Computed values

## clean (001)-oriented C54 TiSi₂ surface, surface Ti atom (bonded to 7 Si, and to Ga and C of the adsorbate; level with the adsorbate-free surface's top heavy atom) beside reacted GaMe3 (split into C2H6Ga (on Si and Ti) and CH3 (on Si and Ti)), coverage 0.64 per nm²
r2SCAN ΔSCF on r2SCAN+rVV10 geometries results
remark: its lab check passed, but had no case like this; the thin slab distorts; the surface is metastable, as it has a lower form; other products may be lower
core-level Ti 2p3/2 binding-energy shift (relative to the substrate's own line): 0.62 eV
initial-state part of the Ti 2p3/2 shift (relative to the substrate's own line): 1.04 eV
final-state (screening) part of the Ti 2p3/2 shift (relative to the substrate's own line): -0.42 eV

## OH-terminated amorphous InGaZnO₄ (6.9 OH nm⁻²), Ti atom (bonded to 4 N, and to O of the surface) of intact adsorbed Ti(NMe2)4, coverage 0.86 per nm²
r2SCAN ΔSCF on r2SCAN+rVV10 geometries results
remark: not checked against measurements; one small patch, and a learned potential made the glass; the surface is metastable, as it has a lower form; less sure for a transition metal in a compound
core-level Ti 2p3/2 binding-energy shift (relative to Ti bonded to 4 N in gaseous Ti(NMe2)4): 0.15 eV
initial-state part of the Ti 2p3/2 shift (relative to Ti bonded to 4 N in gaseous Ti(NMe2)4): 1.16 eV
final-state (screening) part of the Ti 2p3/2 shift (relative to Ti bonded to 4 N in gaseous Ti(NMe2)4): -1.01 eV

## hydroxylated (001) surface of anatase TiO₂ with 4.7 terminal OH groups per nm², Ti atom (in C6H18N3Ti; bonded to 3 N, and to O of the surface) of the adsorbed product of the step O-H* + Ti(NMe2)4 → O-Ti(NMe2)3* + HNMe2, coverage 0.78 per nm²
PBEsol ΔSCF on r2SCAN+rVV10 geometries results
remark: its lab check passed, but had no case like this; the real surface's full reconstruction is left out; the product may have lower forms; less sure for a transition metal in a compound
core-level Ti 2p3/2 binding-energy shift (relative to the substrate's own line): -2.31 eV

## clean TiN(100) surface, surface Ti atom (bonded to 5 N, and to C of the adsorbate; 0.1 Å below the adsorbate-free surface's top heavy atom; one of 2 alike) beside intact adsorbed CoCp(CO)2, coverage 0.86 per nm²
PBEsol ΔSCF on r2SCAN+rVV10 geometries results
remark: its lab check passed, but had no case like this; partly dissociated, with a bond stretched by over 18%
core-level Ti 2p3/2 binding-energy shift (relative to the substrate's own line): 0.07 eV